Calculated properties

RPBE run on diffusion of the pair of substitutional Cl and a vacancy on Si sites along the (112)[1-10] symmetric tilt grain boundary in C11b MoSi2 (remark: not checked against measurements) finished: defect segregation energy with respect to bulk MoSi2 (negative = bound) = -2.16 eV
RPBE run on diffusion of the pair of substitutional Cu and a vacancy on Si sites along the coincidence interface of tetragonal MoSi2(110) with Ti-terminated TiN(111), commensurate 4:9 interface supercell, rotated 0.1°, TiN strained 0.9%/0.6% (remark: the same calculation in r2SCAN missed its lab check; an idealized interface) finished: defect segregation energy with respect to bulk MoSi2 (negative = bound) = -1.06 eV